We ran r2SCAN+U on SrFeIrO₆ (P312) and found that its electron effective mass for density of states calculations is 11 m_e, its effective density of states for electrons at T = 300 K is 9.4e+20 per cm³, its energy separation to the next conduction band of the same spin is 0.03 eV, its hole effective mass mh* is 24 m_e, its mh* (DOS) is 16 m_e and its hole effective density of states (Nv) at 300 K is 1.5e+21 per cm³. We ran r2SCAN on TlAc₂OsO₈ (P1̄) and found that its electron effective mass for density of states calculations is 2.4 m_e, its effective density of states for electrons at T = 300 K is 9.5e+19 per cm³, its energy separation to the next conduction band of the same spin is 0.18 eV, its hole effective mass mh* is 7.0 m_e, its mh* (DOS) is 7.0 m_e and its hole effective density of states (Nv) at 300 K is 4.6e+20 per cm³. When C2H8Cl3CuN (C2/c) is calculated with r2SCAN+rVV10, the electron effective mass for density of states calculations is 18 m_e, the effective density of states for electrons at T = 300 K is 1.9e+21 per cm³, the energy separation to the next conduction band of the same spin is 0.00 eV, the hole effective mass mh* is 31 m_e, the mh* (DOS) is 12 m_e and the hole effective density of states (Nv) at 300 K is 1.1e+21 per cm³. We ran r2SCAN on CuZn₂(PO₄)₂ (P1̄) and found that its electron effective mass for density of states calculations is 20 m_e, its effective density of states for electrons at T = 300 K is 2.3e+21 per cm³, its energy separation to the next conduction band of the same spin is 2.35 eV, its hole effective mass mh* is 4.6 m_e, its mh* (DOS) is 4.3 m_e and its hole effective density of states (Nv) at 300 K is 2.3e+20 per cm³. We ran r2SCAN on Ba₂CaCuGa₂F₁₄ (C2/c) and found that its electron effective mass for density of states calculations is 14 m_e, its effective density of states for electrons at T = 300 K is 1.3e+21 per cm³, its energy separation to the next conduction band of the same spin is 0.00 eV, its energy distance to the bottom of the conduction band of opposite spin is 3.18 eV, its hole effective mass mh* is 50 m_e and its mh* (DOS) is 14 m_e. We ran r2SCAN+rVV10 on Eu₂HI₂F (P4̄m2) and found that its electron effective mass for density of states calculations is 0.67 m_e, its effective density of states for electrons at T = 300 K is 1.4e+19 per cm³, its energy separation to the next conduction band of the same spin is 0.63 eV, its energy distance to the bottom of the conduction band of opposite spin is 0.52 eV, its energy separation to the next valence band of the same spin is 0.00 eV and its energy offset to the valence-band maximum of the other spin channel is 2.78 eV. When AgAsP₂Se₆ (R3̄) is calculated with r2SCAN+rVV10, the electron effective mass for density of states calculations is 4.0 m_e, the effective density of states for electrons at T = 300 K is 2e+20 per cm³, the energy separation to the next conduction band is 0.00 eV, the hole effective mass mh* is 1.5 m_e, the mh* (DOS) is 3.9 m_e and the hole effective density of states (Nv) at 300 K is 1.9e+20 per cm³. When MgZrRuSn (F-43m) is calculated with r2SCAN, the electron effective mass for density of states calculations is 1.7 m_e, the effective density of states for electrons at T = 300 K is 5.8e+19 per cm³, the energy separation to the next conduction band is 0.36 eV, the hole effective mass mh* is 0.67 m_e, the mh* (DOS) is 2.6 m_e and the hole effective density of states (Nv) at 300 K is 1.1e+20 per cm³. When Na₂Tl₃InBr₆ (C2/m) is calculated with r2SCAN+rVV10, the electron effective mass for density of states calculations is 0.62 m_e, the effective density of states for electrons at T = 300 K is 1.2e+19 per cm³, the energy separation to the next conduction band is 0.25 eV, the hole effective mass mh* is 0.51 m_e, the mh* (DOS) is 1.0 m_e and the hole effective density of states (Nv) at 300 K is 2.6e+19 per cm³. We ran r2SCAN on La₂O₂(O₂) (Amm2) and found that its electron effective mass for density of states calculations is 0.90 m_e, its effective density of states for electrons at T = 300 K is 2.1e+19 per cm³, its energy separation to the next conduction band is 1.26 eV, its hole effective mass mh* is 1.5 m_e, its mh* (DOS) is 1.5 m_e and its hole effective density of states (Nv) at 300 K is 4.7e+19 per cm³. When Ti₂I₃Cl₃ (Amm2) is calculated with r2SCAN+U+rVV10, the electron effective mass for density of states calculations is 10 m_e, the effective density of states for electrons at T = 300 K is 8.3e+20 per cm³, the energy separation to the next conduction band of the same spin is 0.00 eV, the hole effective mass mh* is 2.9 m_e, the mh* (DOS) is 6.4 m_e and the hole effective density of states (Nv) at 300 K is 4.1e+20 per cm³. We ran r2SCAN+rVV10 on (NH₄)₄Rh(NO₃)Cl₆ (R32) and found that its electron effective mass for density of states calculations is 5.7 m_e, its effective density of states for electrons at T = 300 K is 3.4e+20 per cm³, its energy separation to the next conduction band is 0.28 eV, its hole effective mass mh* is 8.4 m_e, its mh* (DOS) is 17 m_e and its hole effective density of states (Nv) at 300 K is 1.8e+21 per cm³.